Relaxed structures from a DFT study of a Ga vacancy near the interface of Si3N4 on the polar faces of Al0.25Ga0.75N

They can include metastable forms and reference structures, such as a clean host or a free molecule. Learned potentials proposed many of the starting structures, and made any amorphous part.

A periodic cell (Al40Ga109H42N292Si100, charge +2, net moment 1 μB), relaxed in HSE06:
583
Lattice="11.0371 11.4701 0 -11.9201 11.4701 0 -0.3003 -0.2072 23.7841" pbc="T T T"
H -4.196 10.314 0.02
H 7.317 10.316 0.023
N 0.039 6.63 0.534
N -1.723 12.674 0.471
N 9.756 12.669 0.478
N -0.405 18.103 0.534
N -2.305 4.408 0.677
N -2.747 15.881 0.676
N 0.751 3.522 0.837
N 2.123 8.898 0.844
N -0.917 9.68 0.824
N -7.174 11.076 0.772
N 4.306 11.074 0.765
N 6.55 13.448 0.804
N -4.93 13.45 0.807
N -8.088 14.184 0.833
N 3.39 14.184 0.83
N 0.309 14.994 0.833
N -5.831 16.497 0.766
N 5.647 16.495 0.765
N -1.359 21.149 0.844
N -3.174 7.37 0.919
N -6.236 8.04 0.915
N 5.242 8.04 0.917
N -3.614 18.841 0.924
N 1.678 20.37 0.858
N 3.099 5.803 0.974
N -4.011 10.419 1.006
N 7.475 10.419 1.014
N -10.286 11.882 0.979
N 1.195 11.884 0.956
N 2.657 17.275 0.971
Ga -3.177 13.966 1.239
Ga 8.301 13.969 1.238
Ga -1.339 7.857 1.329
Al -2.229 10.968 1.312
Al 9.252 10.969 1.331
Al -0.037 13.147 1.349
Ga -1.781 19.324 1.339
Al 0.404 1.68 1.355
Ga -0.527 4.872 1.393
Ga -3.645 5.572 1.44
Ga 1.786 7.049 1.373
Al 0.837 10.187 1.418
Ga -5.382 11.743 1.423
Ga 6.095 11.741 1.417
Ga -8.554 12.363 1.434
Ga 2.922 12.361 1.429
Ga -6.235 14.661 1.397
Ga 5.245 14.66 1.394
Ga -0.97 16.339 1.391
Ga -4.089 17.039 1.441
Ga 1.344 18.517 1.372
Al 0.393 21.655 1.438
Ga 2.577 4.091 1.459
Al 4.763 6.266 1.458
Ga -4.49 8.629 1.543
Ga 6.984 8.629 1.541
Ga -7.575 9.329 1.493
Ga 3.899 9.328 1.493
Ga 2.137 15.56 1.454
Al 4.323 17.737 1.453
N -2.254 10.933 3.232
N 0.353 1.754 3.275
N -0.517 4.841 3.308
N -1.378 7.836 3.291
N 0.859 10.07 3.327
N 9.225 10.926 3.26
N -0.087 13.221 3.267
N -3.131 13.981 3.253
N 8.348 13.981 3.253
N -0.96 16.31 3.31
N -1.825 19.302 3.311
N 2.571 4.046 3.408
N -3.653 5.542 3.366
N 4.824 6.323 3.382
N 1.729 7.107 3.372
N -7.582 9.316 3.421
N 3.896 9.316 3.422
N -5.397 11.669 3.373
N 6.082 11.668 3.371
N -8.428 12.418 3.385
N 3.051 12.42 3.379
N -6.264 14.786 3.36
N 5.219 14.786 3.357
N 2.133 15.517 3.403
N -4.1 17.008 3.367
N 4.385 17.794 3.376
N 1.286 18.574 3.377
N 0.408 21.537 3.355
N -4.531 8.609 3.452
N 6.943 8.605 3.453
Ga -2.278 4.283 3.947
Al 3.036 5.822 3.913
Ga -0.934 9.642 3.924
Ga -10.236 11.919 3.903
Ga 1.244 11.91 3.905
Ga -1.824 12.706 3.934
Ga 9.653 12.714 3.936
Ga -4.925 13.477 3.921
Ga 6.554 13.477 3.921
Ga -2.724 15.749 3.948
Al 2.602 17.29 3.91
Ga -1.382 21.101 3.946
Ga 0.799 3.518 3.964
Ga -0.037 6.603 3.989
Ga -3.148 7.337 3.973
Al -6.261 8.073 4.012
Al 5.21 8.072 4.017
Al 2.135 8.847 3.993
Ga -4.026 10.43 3.965
Ga 7.438 10.423 3.965
Ga -7.135 11.138 4.034
Ga 4.34 11.137 4.03
Ga -8.021 14.218 3.988
Ga 3.462 14.217 3.982
Ga 0.362 14.98 3.954
Al -5.837 16.517 3.976
Al 5.648 16.519 3.97
Ga -0.476 18.065 3.988
Ga -3.606 18.799 3.969
Al 1.703 20.313 3.988
N 2.992 5.83 5.846
N 2.558 17.303 5.845
N -1.384 1.223 5.895
N 0.769 3.529 5.924
N -2.228 4.29 5.901
N -0.035 6.547 5.941
N -3.143 7.352 5.911
N -6.285 8.121 5.895
N 5.192 8.119 5.904
N -9.307 8.838 5.895
N 2.162 8.841 5.896
N -0.945 9.643 5.878
N -4.058 10.448 5.919
N 7.406 10.433 5.929
N -10.231 11.923 5.891
N 1.252 11.92 5.884
N -1.825 12.689 5.891
N -4.937 13.418 5.899
N 6.547 13.415 5.902
N -8.034 14.206 5.934
N 3.455 14.21 5.928
N 0.336 14.999 5.913
N -2.678 15.763 5.906
N -5.82 16.499 5.867
N 5.667 16.502 5.858
N -3.61 18.808 5.912
N -1.398 21.085 5.946
N -7.115 11.12 5.991
N 4.364 11.12 5.986
N -0.478 18.011 5.956
Ga -2.723 2.497 6.511
Ga 2.563 4.041 6.519
Al -0.498 4.792 6.522
Ga -3.604 5.552 6.492
Ga -6.7 6.31 6.506
Ga 4.761 6.306 6.509
Al 1.717 7.083 6.484
Ga -1.366 7.865 6.528
Ga -4.498 8.637 6.498
Ga 6.969 8.62 6.524
Al -7.575 9.354 6.523
Al 3.887 9.356 6.518
Ga -10.616 10.137 6.494
Ga 0.829 10.136 6.538
Ga -2.269 10.907 6.536
Ga 9.175 10.931 6.498
Al -5.373 11.673 6.527
Al 6.095 11.675 6.53
Ga -0.057 13.191 6.545
Ga -3.164 13.953 6.504
Ga -6.26 14.711 6.527
Ga 5.227 14.719 6.526
Ga 2.13 15.509 6.51
Al -0.939 16.24 6.507
Ga -4.062 17.012 6.506
Al 1.288 18.551 6.478
Ga -1.851 19.267 6.512
Ga 0.382 1.729 6.561
Ga -8.47 12.424 6.566
Ga 3.007 12.425 6.556
N -0.487 4.774 8.42
N -3.647 5.544 8.43
N 1.722 7.083 8.377
N -4.53 8.62 8.445
N -7.563 9.317 8.421
N 3.916 9.32 8.411
N -5.387 11.677 8.434
N 6.097 11.67 8.441
N -0.928 16.231 8.405
N 1.288 18.562 8.373
N 0.41 1.673 8.541
N -2.719 2.484 8.459
N 2.602 3.989 8.483
N -6.646 6.306 8.47
N 4.813 6.299 8.471
N -1.372 7.901 8.471
N 6.946 8.601 8.486
N -10.642 10.155 8.522
N 0.844 10.18 8.514
N -2.269 10.907 8.49
N 9.194 10.904 8.492
N -8.52 12.443 8.538
N 2.982 12.461 8.522
N -0.023 13.155 8.52
N -3.168 13.96 8.452
N -6.304 14.73 8.489
N 5.194 14.743 8.489
N 2.172 15.468 8.478
N -4.11 17.006 8.453
N -1.887 19.286 8.538
Ga -1.391 21.088 8.756
Ga -2.279 4.303 9.026
Al -5.363 5.022 9.045
Ga -0.042 6.592 9.021
Ga -3.162 7.352 9.01
Al -6.246 8.079 9.022
Al 5.196 8.072 9.021
Ga -2.723 15.761 9.003
Al -5.843 16.476 9.04
Ga -0.468 18.03 8.972
Ga -1.393 1.231 9.122
Ga 0.838 3.502 9.134
Ga 3.007 5.799 9.085
Ga -9.313 8.837 9.126
Ga 2.144 8.845 9.102
Ga -4.051 10.402 9.079
Ga 7.41 10.395 9.094
Ga -7.165 11.125 9.064
Ga 4.304 11.122 9.059
Ga -1.832 12.694 9.098
Ga -4.945 13.457 9.086
Ga 6.539 13.459 9.09
Al -8.037 14.208 9.101
Al 3.461 14.215 9.094
Ga 0.411 14.959 9.117
Ga 2.597 17.269 9.075
Ga -0.92 9.685 9.182
Al -10.221 11.898 9.189
Al 1.277 11.908 9.159
Ga -3.696 18.773 9.204
N -5.332 4.986 10.942
N -0.018 6.631 10.946
N -3.129 7.378 10.919
N -6.25 8.079 10.912
N 5.197 8.069 10.908
N -2.724 15.824 10.936
N -5.808 16.458 10.935
N -0.214 17.91 10.869
N -2.278 4.31 10.95
N 2.954 5.827 11.034
N -4.046 10.415 11.045
N -7.205 11.047 11.007
N 4.268 11.032 11.004
N -1.854 12.776 11.041
N -8.028 14.218 11.003
N 3.47 14.222 10.996
N 2.564 17.296 11.026
N -1.42 1.288 11.065
N 0.816 3.473 11.134
N -9.282 8.817 11.105
N 2.172 8.796 11.071
N 7.46 10.37 11.059
N -10.267 11.858 11.117
N 1.25 11.908 11.084
N 6.602 13.428 11.063
N -4.88 13.456 11.061
N 0.396 14.935 11.125
N -0.923 9.755 11.203
Ga -0.507 4.858 11.53
Ga 6.992 8.536 11.503
Ga -0.94 16.269 11.523
Ga -4.076 17.161 11.47
Al -2.701 2.593 11.583
Ga -3.604 5.621 11.584
Ga -6.653 6.266 11.556
Ga 4.765 6.254 11.551
Ga -1.375 7.896 11.599
Ga -4.476 8.597 11.562
Al -7.509 9.27 11.603
Al 3.915 9.255 11.594
Ga -5.446 11.642 11.598
Ga 6.012 11.619 11.597
Al -0.085 13.151 11.641
Al -3.138 14.062 11.558
Ga -6.26 14.687 11.63
Ga 5.234 14.689 11.626
Al 0.347 1.692 11.668
Al 1.664 7.064 11.674
Ga -2.345 11.031 11.745
Ga -8.449 12.425 11.706
Ga 3.034 12.427 11.701
Al 1.346 18.55 11.703
Ga 2.596 4.046 11.787
Ga 2.183 15.51 11.774
Ga 0.938 10.107 11.865
Ga 9.039 11.13 11.895
Ga -10.414 10.112 12.048
N -1.383 21.255 12.105
N -2.16 20.431 12.695
H 0.221 1.488 13.243
H -0.214 12.966 13.22
H -8.267 12.564 13.285
H 3.274 12.599 13.285
N -2.55 2.963 13.387
N 5.017 6.09 13.447
N 6.95 8.259 13.39
N -5.82 11.506 13.432
N 5.655 11.53 13.431
N -2.947 14.454 13.359
N -1.1 16.763 13.421
N -3.771 17.304 13.385
N -1.91 19.39 13.427
N -0.678 5.2 13.456
N -3.395 5.783 13.498
N -6.457 6.12 13.455
N 1.391 7.159 13.545
N -1.477 7.819 13.491
N -4.479 8.291 13.45
N 4.044 8.69 13.543
N 1.032 18.674 13.55
N -7.371 8.707 13.563
N 2.51 15.777 13.646
N 2.944 4.279 13.66
N -6.352 14.608 13.729
N 5.121 14.628 13.723
N 1.563 9.842 13.812
N -2.888 11.5 13.794
H -0.017 4.535 13.883
Si -2.323 4.581 13.934
H -7.145 9.645 13.935
H 4.257 9.619 13.939
N -9.8 9.856 13.905
N 8.551 11.535 13.855
H -5.382 14.862 13.941
H 6.093 14.876 13.94
Si -2.742 16.076 13.882
H -0.443 16.094 13.886
Si -3.068 7.424 14.01
Si -5.957 7.621 14.05
Si 5.453 7.61 14.024
Si -3.597 18.895 13.986
Si -0.212 6.842 14.117
Si -0.537 18.34 14.094
Si -7.378 16.117 14.219
Si 4.111 16.141 14.212
H 0.451 2.654 14.314
Si 2.367 8.356 14.313
H -2.146 11.01 14.348
H 0.001 14.158 14.266
Si -9.003 8.377 14.362
H 9.3 11.048 14.394
Si -4.507 11.212 14.489
Si 6.931 11.255 14.52
Si -6.292 12.835 14.469
Si 5.135 12.855 14.456
Si -3.061 13.221 14.545
Si 8.372 13.255 14.608
N 0.1 14.92 14.948
N 0.556 3.393 15.016
Si 2.174 3.913 15.132
Si 0.891 10.626 15.105
N -4.635 12.888 15.136
Si 1.733 15.396 15.108
Si -10.535 10.627 15.166
N 6.788 12.909 15.177
N -10.378 12.297 15.398
N 1.073 12.301 15.372
N -0.812 10.672 15.529
N -2.705 15.85 15.546
N -1.214 22.124 15.532
N -2.275 4.317 15.599
N 5.688 7.678 15.729
N -3.001 7.872 15.714
N -1.811 13.345 15.749
N -8.538 14.233 15.71
N 2.918 14.23 15.695
N -3.453 19.367 15.661
N -1.379 1.851 15.778
N -5.769 7.669 15.76
N -4.874 10.202 15.79
N 6.576 10.203 15.781
N -7.242 11.964 15.778
N 4.201 11.96 15.766
N -0.828 18.319 15.815
N -0.384 6.794 15.867
N -7.213 16.323 15.945
N 4.249 16.323 15.943
Si -0.856 3.471 16.036
N -8.641 8.051 16.033
N 2.804 8.06 15.999
Si -1.304 14.966 15.99
Si -0.091 0.824 16.139
Si -0.546 12.297 16.137
Si 2.568 12.671 16.141
H -2.455 5.097 16.216
Si -8.876 12.676 16.157
H -2.866 16.623 16.176
N 1.497 16.753 16.231
N 1.946 5.264 16.254
Si -4.425 8.611 16.295
Si 7.022 8.62 16.281
Si 4.368 7.945 16.738
N 1.282 10.042 16.739
Si -2.119 19.091 16.73
Si -1.665 7.591 16.753
Si -7.072 7.942 16.771
N -10.175 10.036 16.788
Si -6.191 10.887 16.788
Si 5.252 10.888 16.78
Si -7.377 14.836 16.85
Si 4.077 14.833 16.841
H -5.49 13.554 16.939
H 5.958 13.551 16.927
Si 0.492 5.761 17.011
Si 0.047 17.248 16.989
Si 3.439 5.41 17.055
Si -0.37 10.215 17.148
Si 2.99 16.889 17.052
Si -0.794 21.689 17.167
Si 2.501 9.175 17.442
N -7.216 9.592 17.388
N 4.237 9.589 17.369
N -0.862 15.718 17.434
N -0.408 4.227 17.473
Si -8.943 9.174 17.475
N 5.227 13.846 17.579
N -6.222 13.852 17.585
H -4.664 6.064 17.697
H -5.108 17.536 17.671
N -1.174 8.927 17.789
N -9.315 12.846 17.796
N 2.136 12.85 17.783
N -1.632 20.407 17.775
N -0.143 0.333 17.859
N -2.073 6.441 17.945
N 4.059 6.72 17.943
N -0.593 11.802 17.854
N -2.52 17.924 17.903
N -4.392 8.787 18.009
N 7.087 8.784 17.99
N -5.069 11.613 18.038
N 6.391 11.609 18.025
N 3.032 15.497 18.05
N 3.62 18.183 17.959
N 3.501 4.025 18.063
H -9.865 12.106 18.203
H 1.588 12.11 18.192
N 0.605 6.759 18.44
N 0.158 18.248 18.413
H -3.186 13.633 18.552
H 8.288 13.633 18.564
Si -3.989 17.481 18.628
Si -3.545 6.006 18.653
Si -4.107 10.378 18.738
Si 7.363 10.382 18.723
Si -9.236 14.22 18.805
Si 2.226 14.218 18.797
Si -1.416 3.906 18.912
Si -1.857 15.378 18.891
N -1.826 2.225 18.98
Si -6.014 12.769 19.018
Si 5.45 12.769 19.009
N -2.261 13.699 18.965
N -3.122 4.442 19.202
Si -0.907 6.526 19.232
N -9.356 8.851 19.195
N 2.107 8.859 19.178
N -3.561 15.922 19.183
Si -1.354 18.003 19.203
Si -1.115 0.702 19.278
N 8.974 10.69 19.343
Si -1.556 12.171 19.276
N -2.499 10.688 19.353
Si -1.369 9.31 19.489
Si -1.821 20.783 19.485
Si -4.973 8.138 19.573
Si 6.499 8.139 19.559
Si 4.274 6.292 19.669
Si 3.834 17.76 19.679
N 1.311 3.043 19.831
Si 1.603 7.279 19.787
N -6.934 11.417 19.814
N 4.534 11.417 19.804
N 0.854 14.514 19.823
Si 1.158 18.746 19.784
N -0.542 4.992 19.936
N -0.983 16.47 19.907
N -8.09 13.774 19.979
N 3.376 13.777 19.969
N -6.495 16.391 20.027
N 4.978 16.387 20.029
N 2.566 5.876 20.123
N -3.979 6.872 20.102
N -6.581 7.937 20.122
N 4.895 7.94 20.111
N 2.114 17.341 20.117
N -4.421 18.344 20.079
N -1.582 7.787 20.171
N -4.836 9.765 20.173
N 6.639 9.766 20.158
N -5.511 13.975 20.226
N 5.956 13.967 20.222
N -2.03 19.254 20.151
Si -4.374 4.067 20.296
Si -4.813 15.55 20.288
N -0.025 9.902 20.438
Si -9.756 10.073 20.429
Si 1.718 10.076 20.419
N -9.777 11.799 20.358
N 1.695 11.803 20.352
N -0.468 21.371 20.422
Si 1.13 4.671 20.472
Si 0.683 16.141 20.465
Si 4.78 9.753 20.645
Si 3.327 12.214 20.65
Si 4.453 14.847 20.613
Si -7.017 14.85 20.617
Si -6.691 9.751 20.656
Si -8.143 12.213 20.657
Si 1.132 1.609 20.907
Si 0.685 13.08 20.904
H -0.824 22.187 20.936
N -0.486 0.942 20.997
H -0.383 10.712 20.956
N -0.933 12.417 20.995
Si -2.785 7.383 21.322
Si -3.231 18.85 21.309
H -0.301 19.7 21.339
N 0.696 7.37 21.399
H 0.149 8.228 21.351
N 0.246 18.842 21.39
N -8.336 9.898 21.521
N 3.14 9.898 21.512
Si -4.214 10.099 21.772
Si 7.259 10.099 21.761
N -4.133 4.33 22.035
N -3.547 11.755 22.018
N 7.934 11.75 22.017
N -4.573 15.813 22.029
N 0.776 4.833 22.185
N -1.934 6.034 22.213
N -3.278 8.749 22.179
N 8.197 8.747 22.165
N 5.531 10.157 22.245
N 0.324 16.307 22.175
N -2.377 17.508 22.204
N -5.945 10.156 22.258
H -4.354 12.305 22.328
H 7.128 12.302 22.325
N -7.85 12.418 22.334
N 3.624 12.417 22.327
N -7.411 15.121 22.271
N 4.064 15.119 22.268
Si -1.666 1.257 22.377
N 1.668 2.299 22.398
N -1.37 3.036 22.384
H -6.019 6.143 22.398
H 5.454 6.148 22.399
Si -2.111 12.731 22.375
N 1.225 13.776 22.392
N -1.814 14.512 22.38
Si -0.168 6.242 22.493
Si -0.615 17.716 22.488
Si -2.522 4.409 22.688
Si -2.965 15.882 22.686
Si -7.425 10.834 22.806
Si 4.051 10.833 22.799
Si -6.159 16.228 22.794
Si 5.32 16.223 22.794
Si 0.369 3.353 22.896
Si -8.498 13.888 22.896
Si 2.978 13.887 22.893
Si -0.076 14.826 22.892
H 1.891 8.677 23.609
H -1.266 9.454 23.586
H 1.441 20.159 23.622
H -1.705 20.928 23.606
H -3.529 7.325 23.693
H -6.505 7.884 23.68
H 4.971 7.879 23.681
H -3.963 18.793 23.698
